DFT results

r2SCAN+rVV10 gives the removal of one surface atom as TiCl4(g) on initially bare tetragonal SrTiO3(001), TiO2-ended, after adsorbing 7.4 HCl per nm² (1.21 nm² cell) (remark: not checked against measurements; a rebuilt layer, which a real surface needn't reach; an upper bound) a ΔE_rem (minimum over sites found, any ligands supplied by the surface) of 5.42 eV.
rev-vdW-DF2 predicts that Rh(EtCp)(chd) adsorbed on Rh(211) precovered with 11.2 H per nm² (1.78 nm² cell, chd: 1,3-cyclohexadiene) (remark: this method missed its lab check on clean surfaces; an adsorbate's ring lies on the surface, and has nearly left its metal; it binds differently on the clean surface) has an E_ads − E_ads(clean surface), positive if weaker of 0.76 eV.